formula & case & method & remark & energy of the substituent replacing an adatom relative to layer 5 (negative if favourable) [eV] \\
\hline
2×2 In adatom structure of clean InN(0001) & neutral Be atom on In's site, in-plane supercell area 1.30 nm² & HSE06-D3(BJ)//r2SCAN+rVV10 & r2SCAN+rVV10 missed its lab check; includes a rearrangement of the surface; the polar slab has an unscreened field; the reference's carrier lies at the surface, so it depends on that one's depth & 0.89 \\